Cu-for-Ta substitution in amorphous TaB2, arithmetic mean over sites
functional: r²SCAN
remark: not checked against measurements; a learned potential made the glass; some hops differ from the host atom's; sites were chosen for an easy hop of the host's atom
vacancy binding energy, Eb, with a neighbouring Ta vacancy (positive if attractive): 0.02 eV

F⁻ formation from gaseous SiF2Cl by electron-induced ion-pair dissociation, leaving SiFCl⁺
functional: PBE0-D3(BJ)//ωB97X-D3(BJ)
remark: not checked against measurements
thermodynamic threshold energy at 0 K: 11.33 eV

polar orthorhombic (Pca21) Hf0.5Zr0.5O2 with Al on 12.5% of the cation sites and Ta on 12.5% of the cation sites, stress-free, one quasi-random Hf12Zr12Al4Ta4O64 cell, single domain, axis 1 the long one and 3 along the polarization as counted from fluorite
functional: GGA-PBEsol
remark: not checked against measurements
elastic stiffness C44: 67 GPa
elastic stiffness C55: 45 GPa
elastic stiffness C66: 92 GPa

N at the (20-21)[1-210] symmetric tilt grain boundary in hcp Ru, one solute atom per 0.72 nm²
functional: r²SCAN
remark: this method missed its lab check
lowest segregation energy, referenced to an interstitial site in bulk Ru (negative values favour segregation): -1.26 eV

the gas-phase dissociative ionization e⁻ + Se(vinyl)Cl → SeCl⁺ + C2H3 + 2 e⁻
functional: ωB97M-V//ωB97X-D3(BJ)
remark: not checked against measurements
thermodynamic threshold energy at 0 K: 12.34 eV

InGaZnO4 in the amorphous state, O atom (neighbours Zn at 1.98 Å (which has 4 O), In at 2.19 Å (6 O), In at 2.23 Å (5 O), In at 2.24 Å (6 O); 2.63 Å from the defect) at an O vacancy holding one H (charge +1; as H on metal; the missing O was bonded to 2 In and 2 Zn; nearest metals Zn at 1.9 Å, In at 2.0 Å, In at 2.4 Å, Zn at 2.5 Å and Zn at 3.8 Å)
functional: r²SCAN
remark: such values missed their lab check; a learned potential made the glass
nuclear quadrupole coupling constant C_Q of ¹⁷O: -1.59 MHz
asymmetry parameter η of the electric field gradient tensor: 0.66

diamond cubic silicon in Fd-3m, No. 227, nitrogen–tin complex (N_i–Sn_Si), charge 0, Cs symmetry, atom: the defect's N, with 3 Si as neighbours
functional: r²SCAN
ωE (stiffest axis, all other atoms clamped): 818 cm-1
Einstein-oscillator wavenumber ν̃_E for one atom vibrating along its second-stiffest axis in an otherwise rigid lattice: 689 cm-1
Einstein-oscillator wavenumber ν̃_E for one atom vibrating along its axis of smallest force constant in an otherwise rigid lattice: 272 cm-1

amorphous indium gallium zinc oxide with an atomic ratio of In:Ga:Zn = 1:3:2, Ga atom (neighbours O at 1.85, 1.86 and 1.90 Å; H at 1.62 Å; nearest metal Ga at 2.83 Å; 1.62 Å from the defect) at an O vacancy holding one H (charge 0; as H on metal; the missing O was bonded to 2 Ga and 1 Zn; nearest metals Ga at 1.8 Å, Ga at 1.9 Å, Zn at 2.6 Å, Ga at 3.5 Å and Zn at 3.6 Å)
functional: HSE06 on r2SCAN geometries
remark: a learned potential made the glass; this form is never the stable one in HSE06
s-projected atomic spin population (PAW sphere): 0.045 electrons
p spin population ρp inside the atom's PAW sphere: 0.044 electrons
atomic d spin population ρd within the PAW radius: 0.002 electrons

α-gallium nitride, gold substituting for gallium, μ_tot(q = +1) = 3 μB, μ_tot(q = 0) = 2 μB
functional: HISS
ΔQ (+1/0): 2.73 amu^½ Å
maximum ionic displacement between the +1 and 0 charge states: 0.16 Å

acid dissociation [TaF2(OH)4]⁻ ⇌ [TaOF2(OH)3]²⁻ + H⁺ in aqueous solution
functional: PBE0-D3(BJ)/SMD//B3LYP-D4 with 12 explicit outer waters
remark: the same calculation in ωB97M-V/SMD missed its lab check; the method's mean absolute error on like measurements is 2.2 log units
acid dissociation constant (pKa) at 25 °C: 5.6

a-Si2N2O surface with 1.7 NH2 nm⁻², 3.4 OH nm⁻² and 3.4 NH nm⁻², full inhibitor layer of (dimethylamino)trimethylsilane (bound by SiMe3(NMe2) + H* → SiC3H9* + C2H7N), 1.18 nm² supercell, coverage of 2.5 molecules/nm²
functional: r2SCAN+rVV10
remark: one patch of a glass that a learned potential made; the slab has a lower form
widest pinhole diameter upon removal of the most weakly adsorbed molecule: 4.2 Å
fraction of surface area covered by the molecules' vdW spheres: 0.76
diameter of the largest opening between the molecules: 2.6 Å
mean z_top of the molecules above the surface: 3.4 Å

monoclinic (P21/c) ZrO2 with N on 3.12% of the anion sites and H on 3.12% of the anion sites, relaxed lattice, Zr32O60N2H2 simulation cell
functional: HSE06
mean static relative permittivity at constant strain: 19.1
lowest eigenvalue of the clamped static dielectric tensor: 16.5
intermediate principal component of the static permittivity tensor (clamped): 20.0
largest principal static dielectric constant at fixed strain: 20.8

wz-ZnO with a cation-site Mg concentration of 16.7%, (0001) film, equibiaxial strain +3%, one SQS realization, cell contents Zn40Mg8O48
functional: LDA
remark: not checked against measurements
piezoelectric coupling coefficient kt^2: 22.0 %

pre-reaction complex of the gas-phase ligand exchange WF6 + AlH(CH3)2 → WHF5 + Al(CH3)2F, singlet state
functional: r2SCAN-D4//ωB97X-D3(BJ)
remark: not checked against measurements
H − H(separated reactants) at 298 K: -18.7 kJ mol⁻¹

o-phase Hf0.5Zr0.5O2 MIM stack (TiN(111) electrodes, O excess of 5.6 atoms nm⁻²), Ti atom (bonded to 3 N at 2.08 to 2.09 Å and 2 O at 2.17 to 2.29 Å; 3.5 Å from the defect's centre; in the electrode's outer plane that the polarization points towards) at F on O's site (2.0 Å into the orthorhombic Hf0.5Zr0.5O2 from the electrode's outer plane that the polarization points towards) in a stack
functional: r2SCAN ΔSCF
remark: atoms' shifts narrowly missed their lab check; one small model of the interface; the oxide has a head-to-head domain wall
Ti 2p BE shift vs. the same atom without the defect: -0.20 eV

gas-phase dissociative ionization e⁻ + InMe2(NCO) → InMe2⁺ + NCO + 2 e⁻
functional: B2GP-PLYP-D3(BJ)//ωB97X-D3(BJ)
remark: not checked against measurements
thermodynamic threshold energy at 0 K: 10.09 eV

fluorinated wurtzite ZnO (10-10) surface with an F coverage of 11.9 nm⁻², reaction Zn* + 2 F* + 2 N2H4(g) → Zn vacancy + ZnF2(N2H4)2(g) at a top Zn atom (originally bonded to 4 F and 1 O), 1.34 nm^2 surface supercell
functional: rev-vdW-DF2//r2SCAN+rVV10
remark: not checked against measurements; the surface is metastable, as it has a lower form
overall reaction energy, normalised to the number of atoms removed: 0.30 eV

antipolar orthorhombic (Pbca) Hf0.5Zr0.5O2 doped with 6.25 cat.% Al, charge-compensated by oxygen vacancies on 1.56% of the O sites, epitaxially strained to the (111) plane of the polar phase at -3% biaxial strain, in its own lowest-energy orientation, single Hf15Zr15Al2O63 SQS
functional: LDA
remark: not checked against measurements
minimum pseudocubic lattice parameter: 4.910 Å
intermediate pseudocubic lattice constant: 4.964 Å
longest pseudocubic lattice parameter: 5.122 Å

bare (100) face of TiN, reaction [C4H10O3Si]H* + MoO2Cl2 → [C4H10O3Si]MoOCl2(OH)* at a full inhibitor layer of butyltrihydroxysilane (bound by Si(nBu)(OH)3 → SiC4H11O3* + ½ H2; 5.6 per nm²), simulation cell cross-section 1.78 nm²
functional: r2SCAN+rVV10
remark: not checked against measurements
ΔE, separated reactants → adsorbed products: 1.61 eV

Ta(111)/wz-AlN(0001)/Ta(111) heterostructure under short-circuit conditions, monodomain ferroelectric 8 cation layers thick, bcc Ta strained to be commensurate with it, sharp interfaces
functional: r2SCAN+rVV10
remark: not checked against measurements
mean out-of-plane polar shift between the cation and anion sublattices in the bulk: 0.59 Å

model 4 of SiO2 on polar 4H-SiC surfaces, C atom (bonded to 2 H at 1.08 to 1.09 Å and 2 C at 1.60 Å; bonded to the added H; 0.6 Å into the 4H-SiC from the interface at the Si face (0001) of 4H-SiC) at a regular C-C bond with added H (charge -1; 0.5 Å into the 4H-SiC from the interface at the Si face (0001) of 4H-SiC) in a stack
functional: HSE06 ΔSCF
remark: atoms' shifts narrowly missed their lab check; one small model of the interface; the named bond stays whole, and another breaks
C 1s CLS vs. the mean BE inside defect-free 4H-SiC: 0.91 eV

ordered Hf0.5Zr0.5O2 in Pc, No. 7, hafnium vacancy, polar orthorhombic phase, Hf and Zr in alternate (001) planes, charge -1, spin 1/2, about C1 symmetry, nucleus: Zr with 7 O at 1.98 to 2.29 Å, 4.63 Å from the atom with the most spin
functional: HSE06
remark: the state is in doubt; the isotropic part lacks core polarization
b(⁹¹Zr) (axial hf coupling, A∥ = a + 2b): -0.64 MHz

interstitial H in amorphous In2O3, charge -1, as a hydroxyl whose O is bonded to In at 2.17 Å, In at 2.19 Å, with the next O 2.05 Å from H
functional: r²SCAN
remark: a learned potential made the glass; this method's wavenumbers just missed their lab check
O-H stretching mode frequency (harmonic): 3545 cm-1
O-H bond length: 0.975 Å
QB(H): 0.57 e

gaseous BaI, name: barium monoiodide
functional: CCSD(T)//ωB97X-D3(BJ)
remark: not checked against measurements; the neutral has a lower form; probably a little low, as the bonds to iodine come out too short
EA (vertical): 1.06 eV